{"compound": "Ba₃Pt₄Sb₄", "space_group": "Immm", "method": "r2SCAN+rVV10", "hyperbolic spectral bandwidth Δ(ħω) [eV]": 0.00, "average interband ε₂ between 800 and 2500 nm": 25}
{"compound": "RhPdAl", "space_group": "I4mm", "method": "r2SCAN", "hyperbolic spectral bandwidth Δ(ħω) [eV]": 0.00, "average interband ε₂ between 800 and 2500 nm": 28}